Within GW (G0W0@r2SCAN), SmMg2H7 (No. 92) (remark: 4f levels left out) is found to have a computed band gap E<sub>g</sub> of 4.12 eV. CoHfTe<sub>2</sub> (Cmce) was studied in r2SCAN+rVV10, where its computed band gap E<sub>g</sub> equals 0.00 eV. Within HSE06, CrPSe<sub>3</sub>S (C2/m) is found to have a computed band gap E<sub>g</sub> of 1.29 eV. LaY<sub>2</sub>Ni<sub>4</sub>Al<sub>2</sub> (C2/m) was studied in r2SCAN, where its computed band gap E<sub>g</sub> equals 0.00 eV. Within HSE06, BaAuScSe<sub>2</sub>S (Cmcm) is found to have a computed band gap E<sub>g</sub> of 1.67 eV. Within r2SCAN, Mo<sub>2</sub>CrSi<sub>6</sub> (C222) is found to have a computed band gap E<sub>g</sub> of 0.22 eV. FeRu<sub>4</sub>ZnGa<sub>2</sub> (P4/mmm) was studied in r2SCAN, where its computed band gap E<sub>g</sub> equals 0.00 eV. Within r2SCAN+U, FeSeO<sub>4</sub> (iron(II) selenate) (Cmcm) is found to have a computed band gap E<sub>g</sub> of 1.98 eV. Within HSE06, Pb2HgO2Cl2 (C2/m) is found to have a computed band gap E<sub>g</sub> of 3.19 eV. Within HSE06, NaLi2Np2O7 (I4/mmm) is found to have a computed band gap E<sub>g</sub> of 0.00 eV. Within HSE06, C7H6N4S (P-1) is found to have a computed band gap E<sub>g</sub> of 2.85 eV. BaSr<sub>4</sub>Co<sub>2</sub>N<sub>4</sub> (P4/ncc) was studied in HSE06, where its computed band gap E<sub>g</sub> equals 1.18 eV. Within HSE06, Y2Te4O11 (C2/c) is found to have a computed band gap E<sub>g</sub> of 4.64 eV. Within HSE06, β-zirconium nitride iodide is found to have a computed band gap E<sub>g</sub> of 1.48 eV. Within HSE06, Y<sub>3</sub>VO<sub>6</sub> (Cmc2<sub>1</sub>) is found to have a computed band gap E<sub>g</sub> of 3.18 eV. Ce<sub>3</sub>ONSe<sub>2</sub> (C2/m) was studied in HSE06, where its computed band gap E<sub>g</sub> equals 1.49 eV. Within HSE06, ZnTiSiO<sub>5</sub> (Cc) is found to have a computed band gap E<sub>g</sub> of 4.80 eV. Within HSE06, EuCd(OH)<sub>2</sub>Cl<sub>2</sub> (P3m1) is found to have a computed band gap E<sub>g</sub> of 0.42 eV. CsIn2TiCl6 (C2/m) was studied in HSE06, where its computed band gap E<sub>g</sub> equals 2.61 eV. CsAm<sub>2</sub>Cl<sub>8</sub> (C2/m) was studied in r2SCAN+rVV10, where its computed band gap E<sub>g</sub> equals 0.00 eV. BaSr<sub>3</sub>P<sub>2</sub>Br<sub>2</sub> (Cm) was studied in HSE06, where its computed band gap E<sub>g</sub> equals 2.12 eV. RbNp<sub>2</sub>F<sub>8</sub> (C2/m) was studied in HSE06, where its computed band gap E<sub>g</sub> equals 0.31 eV. K<sub>2</sub>NpSbO<sub>6</sub> (Fm-3m) was studied in r2SCAN, where its computed band gap E<sub>g</sub> equals 0.31 eV. SrCeAg<sub>2</sub>F<sub>8</sub> (Pmmm) was studied in HSE06, where its computed band gap E<sub>g</sub> equals 1.67 eV. Cs2CaMgAs2 (P-4m2) was studied in r2SCAN+rVV10, where its computed band gap E<sub>g</sub> equals 1.67 eV. rutile-type copper(II) fluoride (P4<sub>2</sub>/mnm) was studied in r2SCAN+U, where its computed band gap E<sub>g</sub> equals 2.34 eV. Within HSE06, Na<sub>4</sub>U<sub>3</sub>ZrN<sub>8</sub> (R-3m) is found to have a computed band gap E<sub>g</sub> of 2.49 eV. CuInGa (Pmmm) was studied in r2SCAN, where its computed band gap E<sub>g</sub> equals 0.00 eV. Within r2SCAN, Mg<sub>2</sub>Rh<sub>5</sub>B<sub>2</sub>Sb (P4/mbm) is found to have a computed band gap E<sub>g</sub> of 0.00 eV. Within r2SCAN, Mg5RhPd4 (P4/mmm) is found to have a computed band gap E<sub>g</sub> of 0.00 eV. Ni3CoTe8 (C2/m) was studied in r2SCAN+rVV10, where its computed band gap E<sub>g</sub> equals 0.00 eV. Within HSE06, CaThP<sub>2</sub> (R-3m) is found to have a computed band gap E<sub>g</sub> of 0.83 eV.